Calculated properties

Q: What does GGA-PBEsol give for CsLiTe in P4/nmm, #129?
A: The total (electronic + ionic) dielectric constant is 9.

Task: estimate the r²SCAN result for AgCuF6 in R-3, #148.
Answer: cell volume per atom 12 Å3/atom